Computed values

We ran PBEsol on CdAl4P4Se (space group R3m) and found that its CBM effective mass is 0.35 m0.

When SrAg₂SeTe (space group No. 156) is calculated with r2SCAN-L, the CBM effective mass is 0.14 m0.

When BaSbO₃ (space group No. 12) ([001] axis strained uniaxially by +0.75%) is calculated with r²SCAN (remark: doubtful), the CBM effective mass is 0.27 m0.

We ran r²SCAN on C₄H₈N₁₀O₈ (space group No. 2) (-1.5% biaxial strain parallel to (001)) (remark: doubtful) and found that its CBM effective mass is 4.10 m0.

We ran TASK on MgTlO₆I (space group No. 149) and found that its CBM effective mass is 0.27 m0.

We ran HSE06 on CsCaBiBr₆ (space group No. 163) (remark: doubtful) and found that its CBM effective mass is 2.48 m0.

When GeGaBiSe (space group No. 156) is calculated with HSE06+D3(BJ), the CBM effective mass is 0.38 m0.

When C₆H₁₀Se₆ (space group No. 5) (under 6 GPa pressure) is calculated with HSE06+D3(BJ), the CBM effective mass is 1.07 m0.

We ran N12 on BaMgAg₂Ta₂O₈ (space group No. 147) and found that its CBM effective mass is 0.54 m0.

When SbNO (space group No. 24) ([001] axis strained uniaxially by -3%) is calculated with PBEsol, the CBM effective mass is 0.43 m0.

When Cs₂Rb₂KCuSb₂ (space group No. 166) is calculated with PBEsol, the CBM effective mass is 0.19 m0.

We ran r2SCAN+rVV10 on Nb₂Re₂S₇Te (space group No. 6) and found that its CBM effective mass is 1.28 m0.

When InGa₅P₂As₄ (space group No. 6) (+1.2% biaxial strain parallel to (001)) is calculated with PBEsol, the CBM effective mass is 0.03 m0.

When Na₈Mo₂N₄SO₃ (space group No. 1) (under 5 GPa pressure) is calculated with r²SCAN, the CBM effective mass is 1.30 m0.

When C₂₀H₁₀N₂ (space group No. 2) is calculated with TASK, the CBM effective mass is 3.43 m0.

We ran r2SCAN+D3(BJ) on GaBr₂I (space group No. 12) and found that its CBM effective mass is 0.57 m0.

We ran r²SCAN on Sn₂Zn₄SSe₅ (space group No. 8) and found that its CBM effective mass is 1.02 m0.

We ran rVV10 on CBrN (space group No. 44) and found that its CBM effective mass is 0.70 m0.

We ran r²SCAN on BaSc₂B₂O₇ (space group No. 63) and found that its CBM effective mass is 1.07 m0.

When Pb₂SnMg₂Se₅ (space group No. 107) is calculated with PBEsol, the CBM effective mass is 0.11 m0.

When BaLi₄P₂ (space group No. 166) is calculated with SCAN+rVV10 (remark: doubtful: the cell isn't fully relaxed), the CBM effective mass is 0.45 m0.

When Li₆H₂ClF₃ (space group No. 8) is calculated with PBEsol, the CBM effective mass is 0.70 m0.

When Al4SnGeTe2 (space group I-4) (+1.2% uniaxial strain along [110]) is calculated with PBEsol, the CBM effective mass is 0.15 m0.

We ran PBEsol on Ga2TiO5 (space group Cmcm) and found that its CBM effective mass is 1.37 m0.